Computed values

HSE06 on r2SCAN geometries predicts that a hydroxyl's O at interstitial H (charge -1; with two electrons trapped on metals) in amorphous ternary oxide containing indium and zinc in a mole ratio of 5 to 1 (remark: such values missed their lab check; a learned potential made the glass; most sites may ionize in a larger cell; some sites aren't minima in HSE06; most sites include a lasting rearrangement of the glass; most sites are probably less stable than at charge +1) has a 4-site mean of the magnitude of C_Q = eQV_zz/h for O-17 bound to 1 In and 1 Zn of 5.96 MHz.

r²SCAN predicts that a hydroxyl's O at interstitial H (charge -1; with two electrons trapped on metals) in amorphous ternary oxide containing gallium and zinc in a mole ratio of 1 to 2 (remark: such values missed their lab check; a learned potential made the glass; some sites may ionize in a larger cell; some sites aren't minima in HSE06; most sites include a lasting rearrangement of the glass; most sites are probably less stable than at charge +1) has a mean magnitude of the ¹⁷O quadrupolar coupling constant C_Q over 32 sites of 5.71 MHz, a lower end of the range of ¹⁷O C_Q magnitudes across 32 sites of 2.73 MHz, a max abs(C_Q) of ¹⁷O over 32 sites of 7.18 MHz, a variability (1 SD) in the magnitude of the ¹⁷O QCC (C_Q) across 32 sites of 1.24 MHz, an average absolute quadrupolar coupling constant C_Q of O-17, 3 sites bonded to 2 Ga of 6.44 MHz and a 5-site mean of the magnitude of C_Q = eQV_zz/h for O-17 bound to 1 Ga and 1 Zn of 6.27 MHz.

LAK on r2SCAN geometries predicts that the O atom (of those within 4 Å) whose 1s level changes most at an O vacancy (charge +2) in amorphous indium gallium zinc oxide with an atomic ratio of In:Ga:Zn = 3:1:1 (remark: such values missed their lab check; a learned potential made the glass; some sites aren't minima in HSE06; some sites include a lasting rearrangement of the glass) has an average absolute quadrupolar coupling constant C_Q of O-17, 4 sites bonded to 3 In of 5.16 MHz, an average absolute quadrupolar coupling constant C_Q of O-17, 4 sites bonded to 4 In of 2.52 MHz and a mean abs(C_Q) of ¹⁷O over 5 sites coordinated by 1 In, 1 Ga and 1 Zn of 3.86 MHz.

r²SCAN gives a hydroxyl's O at interstitial H (charge -1; with two electrons trapped on metals) in amorphous indium gallium zinc oxide with an atomic ratio of In:Ga:Zn = 1:2:1 (remark: such values missed their lab check; a learned potential made the glass; some sites may ionize in a larger cell; most sites include a lasting rearrangement of the glass; most sites are probably less stable than at charge +1) a 5-site mean of the magnitude of C_Q = eQV_zz/h for O-17 bound to 2 In and 1 Ga of 5.30 MHz.

r²SCAN gives a hydroxyl's O at an O vacancy holding two H (charge +2) in amorphous ternary oxide containing indium and gallium in a mole ratio of 2 to 1 (remark: such values missed their lab check; a learned potential made the glass; some sites include a lasting rearrangement of the glass) a mean magnitude of the ¹⁷O quadrupolar coupling constant C_Q over 8 sites of 5.49 MHz, a lower end of the range of ¹⁷O C_Q magnitudes across 8 sites of 3.33 MHz, a max abs(C_Q) of ¹⁷O over 8 sites of 6.54 MHz and a variability (1 SD) in the magnitude of the ¹⁷O QCC (C_Q) across 8 sites of 0.97 MHz.

LAK on r2SCAN geometries gives the O atom (of those within 4 Å) whose 1s level changes most at an O vacancy holding one H (charge +1) in amorphous ternary oxide containing indium and zinc in a mole ratio of 1 to 2 (remark: such values missed their lab check; a learned potential made the glass; some sites include a lasting rearrangement of the glass) a mean magnitude of the ¹⁷O quadrupolar coupling constant C_Q over 21 sites of 2.90 MHz, a lower end of the range of ¹⁷O C_Q magnitudes across 21 sites of 1.18 MHz, a max abs(C_Q) of ¹⁷O over 21 sites of 5.23 MHz, a variability (1 SD) in the magnitude of the ¹⁷O QCC (C_Q) across 21 sites of 1.33 MHz, a 4-site mean of the magnitude of C_Q = eQV_zz/h for O-17 bound to 2 In and 1 Zn of 4.57 MHz and a 7-site mean of the magnitude of C_Q = eQV_zz/h for O-17 bound to 2 In and 2 Zn of 2.07 MHz.

LAK on r2SCAN geometries gives the O atom (of those within 4 Å) whose 1s level changes most at an O vacancy holding one H (charge +1) in non-crystalline In₂O₃ (remark: such values missed their lab check; a learned potential made the glass; some sites include a lasting rearrangement of the glass) a mean magnitude of the ¹⁷O quadrupolar coupling constant C_Q over 21 sites of 3.24 MHz, a lower end of the range of ¹⁷O C_Q magnitudes across 21 sites of 0.98 MHz, a max abs(C_Q) of ¹⁷O over 21 sites of 5.62 MHz, a variability (1 SD) in the magnitude of the ¹⁷O QCC (C_Q) across 21 sites of 1.45 MHz, an average absolute quadrupolar coupling constant C_Q of O-17, 10 sites bonded to 3 In of 4.58 MHz and an average absolute quadrupolar coupling constant C_Q of O-17, 11 sites bonded to 4 In of 2.02 MHz.

HSE06 on r2SCAN geometries predicts that the O atom (of those within 4 Å) whose 1s level changes most at an O vacancy (charge +2) in amorphous ternary oxide containing indium and gallium in a mole ratio of 1 to 5 (remark: such values missed their lab check; a learned potential made the glass; some sites aren't minima in HSE06; most sites include a lasting rearrangement of the glass) has a 4-site mean of the magnitude of C_Q = eQV_zz/h for O-17 bound to 2 In and 2 Ga of 3.92 MHz and a 6-site mean of the magnitude of C_Q = eQV_zz/h for O-17 bound to 1 In and 2 Ga of 6.17 MHz.

HSE06 on r2SCAN geometries predicts that the O atom (of those within 4 Å) whose 1s level changes most at an O vacancy (charge +2) in amorphous indium gallium zinc oxide with an atomic ratio of In:Ga:Zn = 3:2:1 (remark: such values missed their lab check; a learned potential made the glass; some sites aren't minima in HSE06; some sites include a lasting rearrangement of the glass) has a mean magnitude of the ¹⁷O quadrupolar coupling constant C_Q over 36 sites of 4.09 MHz, a lower end of the range of ¹⁷O C_Q magnitudes across 36 sites of 1.66 MHz, a max abs(C_Q) of ¹⁷O over 36 sites of 6.87 MHz, a variability (1 SD) in the magnitude of the ¹⁷O QCC (C_Q) across 36 sites of 1.41 MHz, a 4-site mean of the magnitude of C_Q = eQV_zz/h for O-17 bound to 2 In and 1 Ga of 4.75 MHz and a mean abs(C_Q) of ¹⁷O over 5 sites coordinated by 2 In, 1 Ga and 1 Zn of 3.20 MHz.